Computed values

Within LDA, CsBi2 (space group Fd-3m) (remark: doubtful) is found to have a mean density of states in a window of roughly ±0.2 eV centred on EF of 0.706 states/eV per atom.

orthorhombic TaHf2NbGe4 (space group Pmmm, #47) was studied in PBE, where its mean density of states in a window of roughly ±0.2 eV centred on EF equals 0.452 states/eV per atom.

Within PBE+D3(BJ), orthorhombic Ca3La3Sn2 (space group Pmmm, #47) (-4.5% biaxial strain in the (001) plane, other dimensions held) is found to have a mean density of states in a window of roughly ±0.2 eV centred on EF of 0.974 states/eV per atom.

Within r2SCAN+SOC, trigonal TaNbN2 (space group P3m1, #156) is found to have a mean density of states in a window of roughly ±0.2 eV centred on EF of 0.223 states/eV per atom and an average band velocity magnitude at EF of 3.348 10⁵ m/s.

Within PBE, tetragonal Sc2YN3 (space group I4/mmm, #139) (on the lattice of Sc2InN3) is found to have a mean density of states in a window of roughly ±0.2 eV centred on EF of 0.025 states/eV per atom.

hexagonal Zn (space group P6/mmm, #191) was studied in PBE, where its mean density of states in a window of roughly ±0.2 eV centred on EF equals 0.308 states/eV per atom and its average band velocity magnitude at EF equals 12.59 10⁵ m/s.

Within PBE, tetragonal Sr2HfNbO6 (space group P4/mmm, #123) is found to have a mean density of states in a window of roughly ±0.2 eV centred on EF of 0.261 states/eV per atom.

tetragonal Ti3Cu2Al2 (space group I4mm, #107) (-1.5% biaxial strain in the (001) plane) was studied in PBEsol, where its mean density of states in a window of roughly ±0.2 eV centred on EF equals 0.717 states/eV per atom, its total energy per atom referenced to zero strain equals 3.192 meV per atom and its mean biaxial stress (tension positive) equals -2.139 GPa.

Within PBEsol, orthorhombic TiNbN2 (space group Pmm2, #25) is found to have a mean density of states in a window of roughly ±0.2 eV centred on EF of 0.602 states/eV per atom and an average band velocity magnitude at EF of 2.832 10⁵ m/s.

trigonal MoVSSe3 (space group P3m1, #156) (+2% biaxial strain in the (0001) plane) was studied in PBE, where its mean density of states in a window of roughly ±0.2 eV centred on EF equals 0.326 states/eV per atom, its DOS spin polarization near EF equals -53.79 % and its highest spin moment of any atom equals 0.695 μ_B.

Within PBEsol, trigonal AuBiS2 (space group P3m1, #156) is found to have a mean density of states in a window of roughly ±0.2 eV centred on EF of 0.262 states/eV per atom and an average band velocity magnitude at EF of 5.251 10⁵ m/s.

hexagonal ReSSe (space group P6_3mc, #186) (on the lattice of WSSe) was studied in LDA, where its mean density of states in a window of roughly ±0.2 eV centred on EF equals 0.835 states/eV per atom.